{"formula": "rubidium copper selenide Rb₃Cu₅Se₅", "sg": "P4/nmm", "xc": "r²SCAN+rVV10", "formation energy from the elements [eV per atom]": -0.6}
{"formula": "titanium beryllium silicide TiBe₂Si₂", "sg": "I4/mmm", "xc": "PBEsol", "formation energy from the elements [eV per atom]": -0.1}